{"compound": "zinc-blende GaAs", "space_group": "F-43m", "system": "N on As's site next to a vacancy of As, charge 0, spin 1/2, about C1 symmetry, nucleus: As with 4 Ga at 2.43 to 2.56 Å, 2.56 Å from the atom with the most spin", "method": "hybrid DFT (HSE06)", "remark": "this charge is never the stable one; the isotropic part lacks core polarization; in a test radical the isotropic part was over 25% off the all-electron value", "⁷⁵As principal hyperfine coupling constant of smallest magnitude [MHz]": 144, "principal HFCC A(⁷⁵As), intermediate in magnitude [MHz]": 147, "⁷⁵As principal hyperfine coupling constant of largest magnitude [MHz]": 209}
{"compound": "tetragonal ZrSiO4", "space_group": "I4_1/amd, no. 141", "system": "niobium at the silicon position (Nb_Si)", "method": "r²SCAN with HSE06 band edges", "remark": "this method missed its lab check", "maximum stable charge state, q_max [e]": 1, "lowest thermodynamically stable charge state [e]": -1}
{"compound": "Hf0.5Zr0.5O2, tetragonal, S.G. P42/nmc, 3.12% of cation sites occupied by Ti", "system": "fully relaxed, single Zr16Hf15TiO64 SQS", "method": "DFT (PBEsol)", "remark": "the same calculation in r2SCAN+rVV10 missed its lab check", "total energy difference with respect to the polar Pca2_1 polymorph [meV per formula unit]": 43.9}
{"compound": "wurtzite AlN with In on 33.3% of the cation sites", "system": "(0001) film at +3% biaxial strain, one quasi-random Al32In16N48 cell, single domain", "method": "DFT (r2SCAN)", "remark": "the same calculation in r2SCAN+rVV10 missed its lab check", "d33,f along the film normal [pm/V]": 6.87}
{"compound": "the gas-phase reaction InH2(NHMe) → InH2 + NHMe", "method": "PBE0-D3(BJ)", "remark": "not checked against measurements", "bond dissociation enthalpy at 298 K [kJ/mol]": 278.2, "reaction entropy change at 298 K, 1 bar [J/(mol K)]": 161}
{"compound": "a-InGaZnO (In:Ga:Zn = 1:3:6)", "system": "Ga atom (neighbours O at 1.81, 1.81 and 1.89 Å; nearest metal Zn at 2.68 Å; 1.83 Å from the defect) with the most spin in its sphere at an O vacancy (charge +1; the missing O was bonded to 2 Ga and 2 Zn; nearest metals Ga at 1.8 Å, Zn at 2.2 Å, Zn at 2.4 Å, Ga at 3.0 Å and Zn at 3.1 Å)", "method": "DFT (r2SCAN)", "remark": "a learned potential made the glass; it may ionize in a larger cell; this form is never the stable one in HSE06", "s-channel spin population in the atom's projector augmented-wave sphere [electrons]": 0.090, "p-projected spin density integrated over the atomic PAW sphere [electrons]": 0.099, "nd↑ − nd↓ in the atom's PAW sphere [electrons]": 0.008}
{"compound": "isolated I⁰–Re⁰ atom pair", "system": "lowest-energy electronic solution found, vs. two non-interacting atoms", "method": "scalar-relativistic LDA", "remark": "not checked against measurements; lacks spin-orbit coupling, which matters here", "interatomic potential energy U(r) at r = 1.2 Å [eV]": 131.0, "interatomic potential energy U(r) at r = 1.3 Å [eV]": 86.20, "interatomic potential energy U(r) at r = 1.4 Å [eV]": 55.70, "interatomic potential energy U(r) at r = 1.5 Å [eV]": 35.62, "interatomic potential energy U(r) at r = 1.6 Å [eV]": 22.48, "interatomic potential energy U(r) at r = 1.8 Å [eV]": 7.046}
{"compound": "F_O in amorphous In-Ga-Zn-O (In:Ga:Zn = 2:3:1)", "system": "relative to half a molecule each of F2 and O2, electron chemical potential at the CBM, O site with original nearest neighbours Ga at 1.86, 2.06 Å and In at 2.20, 2.23 Å", "method": "DFT (r2SCAN)", "remark": "a learned potential made the glass; not checked against measurements; one site in one model; in a larger cell the conduction band may take its electrons; includes a lasting rearrangement of the glass", "ΔEf (charge -1) [eV]": 1.33}
{"compound": "the gas-phase reaction MnCp(CO)2(OH2) → MnCp(CO)2 + H2O", "method": "PBE0-D3(BJ)", "R(Mn-O_LG) in the reactant, LG = leaving group [Å]": 2.122, "cumulative Wiberg-Mayer bond order of the leaving ligand to the remaining fragment": 0.26, "compliance-based force constant of the bond that breaks [N/m]": 90, "net Bader charge on the leaving group in the reactant [e]": 0.06, "electronic bond dissociation energy without fragment relaxation [kJ/mol]": 100}
{"compound": "cubic BAs", "space_group": "F-43m, no. 216", "system": "interstitial chromium atom (Cr_i)", "method": "hybrid DFT (HSE06)", "remark": "a lower state may be missing; a charge may not be stable; this method missed its lab check", "maximum stable charge state, q_max [e]": 2}
{"compound": "pristine C54 TiSi2(001)", "system": "Cl atom (bonded to Si, and to Ti of the surface) of intact adsorbed SiMe3Cl, adsorbate coverage of 0.64 per nm²", "method": "PBEsol ΔSCF on r²SCAN+rVV10 geometries", "remark": "its lab check passed, but had no case like this; the thin slab distorts; the surface is metastable, as it has a lower form; at best metastable, as a reacted form is lower", "Cl 2p3/2 core-electron binding energy (CEBE) from EF on a scale anchored to one measured line [eV]": 200.65}
{"compound": "gas-phase reaction P(SiMe3)3 → P(SiMe3)2 + SiMe3", "method": "a collision-limit estimate on CCSD(T)//PBE0-D3(BJ)", "remark": "not checked against measurements", "upper bound on log10(k∞/s⁻¹) at 200 °C": -15.8, "upper bound on log10(k∞/s⁻¹) at 300 °C": -9.4, "upper bound on log10(k∞/s⁻¹) at 400 °C": -5.0}